[r²SCAN] scandium trialuminide (Al3Sc) (Pm-3m, no. 221), L1₂, equal biaxial tensile strain within (111), zero stress normal to the plane: mean in-plane true stress σ∥ (biaxial ε = 0.8%) = 1.79 GPa, mean in-plane true stress σ∥ (biaxial ε = 2%) = 4.13 GPa, mean in-plane true stress σ∥ (biaxial ε = 4%) = 7.17 GPa, mean in-plane true stress σ∥ (biaxial ε = 6%) = 9.49 GPa, mean in-plane true stress σ∥ (biaxial ε = 8%) = 11.3 GPa, mean in-plane true stress σ∥ (biaxial ε = 10%) = 12.5 GPa